Computed values

PET-OMAD-S (machine-learned potential) run on In2NAs (P-4m2, tetragonal) finished: C44 = 34.85 GPa, ν_VRH = 0.324, estimated Vickers hardness (empirical correlation) = 4.929 GPa, polycrystalline P-wave velocity = 4.482 km s⁻¹, shear sound speed (polycrystalline) = 2.289 km s⁻¹, Debye temperature from elastic constants = 275.8 K